First-principles data

GGA-PBEsol run on CuPt-ordered InGaSb2 [R3m], at 4 GPa finished: volume = 29 Å^3/atom
non-SCC DFTB (tight binding) run on 3C-SiC, -1% equibiaxial strain in (001) finished: energy relative to the unstrained structure = 3.015 meV atom⁻¹, average in-plane stress (σxx + σyy)/2 (tensile > 0) = -4.681 GPa
DFT-LDA run on Ge2Al2Te5 [P-3m1], same cell size and shape as Ge2Ga2Te5 (remark: doubtful) finished: density of states within about 0.2 eV of the Fermi energy = 0.139 states/eV per atom
PET-OMat-S+D3(BJ) (machine-learned potential) run on Sn3S5Se [P3m1] finished: lowest ω_opt(Γ) (< 0 if imaginary) = 19.08 cm-1
GGA-PBE run on YInN2 [R-3m] finished: calculated minimum direct band gap = 1.696 eV
GGA-PBEsol run on lead bismuth telluride PbBi2Te4 [I-4m2], at a pressure of 6 GPa finished: volume = 31 Å^3/atom
PBE+D3(BJ) run on bismuth bromide BiBr3 [C2/m] (remark: without LO-TO splitting) finished: ω_max(Γ) = 165 cm-1
BLYP run on titanium molybdenum nitride TiMo2N3 [P6_3/mmc] (remark: doubtful: it includes the strain energy of another functional's geometry) finished: E_form = -0.9 eV atom⁻¹
SevenNet-0 (machine-learned potential) run on cobalt bismuth tin oxide CoBi2SnO6 [R3] finished: K0 = 83 GPa
GGA-PBE run on In3PAs2 [P3m1] (remark: doubtful: the k-mesh, or the interpolation on it, may be too coarse) finished: polycrystalline longitudinal sound velocity = 3.966 km/s, vt (polycrystal) = 2.051 km/s, Debye temperature from elastic constants = 223.6 K
GGA-PBEsol run on sodium bismuth sulfide NaBiS2 [R-3m], +1.6% equibiaxial strain in (0001) finished: lattice constant a = 4.077 angstrom, unit cell dimension c = 19.88 angstrom, calculated density = 5.153 g/cm³, mean nearest-neighbour distance = 2.856 angstrom, minimum first-shell coordination distance d_min of S = 2.833 angstrom, distance from S to its farthest first-shell neighbor = 2.926 angstrom
GGA-PBE run on Hf2N2ClBr [Pmm2] (remark: doubtful: it includes the strain energy of another functional's geometry) finished: E_form = -1.8 eV atom⁻¹